Calculated properties

We ran HSE06 on r2SCAN geometries on a Zn atom (bonded to 4 O; 3.63 Å from the defect) at interstitial H (charge -1; as H on metal; nearest metals Ga at 1.7 Å, Zn at 1.7 Å, Ga at 2.5 Å, In at 3.5 Å and In at 3.6 Å) in amorphous In-Ga-Zn oxide (In:Ga:Zn = 2:3:1) (remark: such values missed their lab check; a learned potential made the glass; usually not the lowest form at this charge; includes a lasting rearrangement of the glass) and found that its ⁶⁷Zn quadrupolar coupling constant C_Q is -21.8 MHz.
We ran r2SCAN on N on O's site next to Zn on In's site in bixbyite In2O3 (Ia-3) (charge +3, C1 symmetry, local vibrational mode: the highest of 3) and found that its mode kinetic energy fraction on the defect N is 0.56, its fraction of the mode's kinetic energy on one O atom 1.34 Å from the defect N atom is 0.24, its fraction of the mode's kinetic energy on one O atom 1.35 Å from the defect N atom is 0.20 and its angle between ⟨100⟩ and the displacement of the defect N atom is 22 degrees.
When the reaction Se-Se + H2O → Se-OH + H-Se of one molecule with one Se-Se bond in As$_{2}$Se$_{3}$ in the amorphous state (at one 2.36 Å bond picked for a low transition state, with the attacked Se bonded to 1 Se and 1 As, and the leaving Se to 1 Se and 1 As at an angle of 99° to the bond) is calculated with PBE0-D3(BJ) on r2SCAN+rVV10 geometries (remark: the same calculation in r2SCAN+rVV10 missed its lab check on reaction energies; a learned potential made the glass), the energy change on reaction, starting from the free gas and the gas-free glass (negative when favoured) is 1.02 eV.
We ran RPBE//rev-vdW-DF2 on the reaction Ru(cymene)(chd)* → Ru(cyclo[C(CH(CH2)(CH3))CHCHC(CH3)CHCH])(chd)* + H* on Ru(10-15) precovered with 5.9 NH per nm² (1.69 nm² cell, chd: 1,3-cyclohexadiene, cymene: p-cymene) (remark: the layer rearranges into a higher form than its reference, and a lower one may exist; an adsorbate's ring lies on the surface, and has nearly left its metal; an adsorbed state may be short-lived; the search may have missed a lower arrangement of the layer; a lower path, on which other bonds change too, may exist; the reactant is unbound in this method, so this means little) and found that its intrinsic activation energy of the surface step, from the adsorbed reactant is 1.19 eV.
When titanium disilicide (#63) (C49 structure, axes a < c < b, in tension along [001], other stresses relaxed) is calculated with PBEsol, the true stress at 1% elongation is 2.67 GPa, the true stress at 2.5% elongation is 6.57 GPa, the true stress at 5% elongation is 12.6 GPa, the true stress at 7.5% elongation is 17.2 GPa, the true stress at 10% elongation is 20.5 GPa and the true stress at 12.5% elongation is 23.1 GPa.
When a free-standing (111) nanofilm (thickness 1.13 nm) of platinum (#225) (5 atomic layers, with 7.5 F atoms/nm² adsorbed in an ordered layer on the top face) is calculated with PBEsol (remark: not checked against measurements), the energy of adsorption per fluorine atom from 1/2 F$_{2}$, negative when bound, neglecting zero-point vibrations is -1.88 eV.
When the reaction F(g) → F(surface) on initially bare W(100), after adsorbing 1.3 F per nm² (0.80 nm² cell) is calculated with rev-vdW-DF2//r2SCAN+rVV10 (remark: r2SCAN+rVV10 missed its lab check; r2SCAN+rVV10's magnetism here may be an artefact), the avg. reaction energy, zero to current coverage is -5.61 eV.
We ran DD-PBE0 on HSE06 geometries on Ga on Si's site next to interstitial O in 4H-SiC (P63mc) (4H polytype, charge 0, spin 1/2, on the quasi-cubic site of Si, about Cs symmetry, nucleus: C with 1 O at 1.35 Å and 2 Si at 1.81 Å, with the most spin) and found that its ¹³C isotropic hyperfine parameter a$_{iso}$ is 71.3 MHz, its dipolar part of the ¹³C hyperfine interaction, (A∥ − A$_{iso}$)/2 is 65.1 MHz and its site spin magnetisation (Voronoi-cell integration) is 0.643 electrons.
When a Si dangling bond (backed by three Si) near the interface of HfSiO4 on Si(001) (0.6 Å into the Si from interface 1, the upper (001) face of Si against HfSiO4, total charge +1, reaction: Si-H + H in a bond of the channel → bare Si + H2) is calculated with HSE06 (remark: one path at one site in one model; the H2 is bound to the site; the reactants have a lower arrangement; this method missed its lab check), the IS energy vs. isolated DB⁰ + H$_{2}$(g) + h⁺ at the Si VBM is -0.44 eV.
We ran r2SCAN on HSE06 geometries on interstitial H in ZrSiO4 (I41/amd) (charge 0, spin 1/2, about C1 symmetry, nucleus: O with 1 Si at 1.61 Å and 2 Zr at 2.16 to 2.19 Å, 2.16 Å from the atom with the most spin) (remark: this charge is never the stable one; the sign means little, as η is near 1) and found that its eQV_zz/h at the ¹⁷O nucleus is -2.60 MHz.
When the dissociation of adsorbed N$_{2}$O into adsorbed NO and N on Cl-precovered Ir(111) (7.8 Cl atoms per nm²) (1.03 nm² cell) is calculated with rev-vdW-DF2 (remark: not checked against measurements; the layer rearranges into a higher form than its reference, and a lower one may exist; the search may have missed a lower arrangement of the layer), the reaction energy with each species adsorbed separately is -0.42 eV.
We ran optB86b-vdW on a bilayer of boron phosphide on WSSe (Se-W-S from the bottom) sliding from AbA Ba to AbA Cb stacking (sites lettered from the bottom, anions in capitals, strained to a common lattice) (remark: not checked against measurements; sensitive to the choice of valence shells) and found that its interlayer binding energy (in AbA Cb stacking) is 24.87 meV/Å², its sliding barrier (out of AbA Cb stacking) is 27.91 meV per unit cell, its sliding barrier per area (out of AbA Cb stacking) is 3.107 meV/Å², its sliding barrier (out of AbA Ba stacking) is 0.44 meV per unit cell and its peak interlayer shear stress (out of AbA Cb stacking) is 576 MPa.
When lithium diffusing by the vacancy mechanism in vanadium aluminum carbide (#194) (on Al's site, paired with a vacancy of Al) is calculated with RPBE on r2SCAN geometries (remark: the same calculation in r2SCAN missed its lab check), the diffusion activation energy at constant vacancy concentration is 0.89 eV.
We ran HSE06 on $\mathrm{Zr_{i}}$ in baddeleyite (zirconium oxide) (net spin 1 μB at charge +1 and 0 μB at charge 0) (remark: such barriers missed their lab check, and real ones can be far lower) and found that its classical barrier to electron trapping by the defect in charge state +1, from configuration-coordinate curves is 0.01 eV and its Marcus electron-capture barrier, q = +1 is 0.01 eV.
We ran LAK on r2SCAN geometries on a Zn atom (bonded to 4 O at 1.89 to 2.00 Å) in amorphous In-Zn oxide (In:Zn = 2:1) (defect-free, quenched sample 7) (remark: such values missed their lab check; a learned potential made the glass) and found that its ⁶⁷Zn quadrupolar coupling constant C_Q is 21.7 MHz.
We ran rev-vdW-DF2 on the reaction 2 Mo(N(CH3)2)4(g) + 8/3 (CH3)3CNH2(g) → Mo2N(s) + 8/3 CH3C(CH2)CH3(g) + 8 HN(CH3)2(g) + 5/6 N2(g) (remark: this method missed its lab check, putting depositions too far uphill) and found that its reaction energy from total electronic energies is -0.31 eV, its Gibbs free energy of reaction at 200 °C and 1 bar partial pressure of each gas is -5.78 eV, its Gibbs free energy of reaction at 300 °C and 1 bar partial pressure of each gas is -6.85 eV and its Gibbs free energy of reaction at 400 °C and 1 bar partial pressure of each gas is -7.91 eV.